DFT results

When Cs2HgPo2 (C2/m) (+1.5% uniaxial strain along [001]) is calculated with PBEsol, the volume is 51.4 Å³ per atom.

We ran PET-OMAD-S (machine-learned potential) on Ga2PbSnSr3 (Imm2) and found that its volume is 30.5 Å³ per atom.

We ran PET-OMAD-S (machine-learned potential) on NbSe4Zr (I-4m2) ([001] axis strained uniaxially by -0.5%) and found that its volume is 22.7 Å³ per atom.

When AgBr4CoCu (I-4) is calculated with SOGGA, the volume is 25.9 Å³ per atom.

We ran vdW-DF2 on Br5ClK2V2 (Amm2) (remark: not the ground state) and found that its volume is 31.0 Å³ per atom.

We ran r2SCAN+D3(BJ)-ATM on Cs6OTe2 (P-3m1) and found that its volume is 42.0 Å³ per atom.

When Fe2WZr (P4/mmm) is calculated with HSE06 (remark: doubtful), the volume is 15.8 Å³ per atom.

When Ag4Ni (Fmmm) is calculated with r2SCAN, the volume is 15.8 Å³ per atom.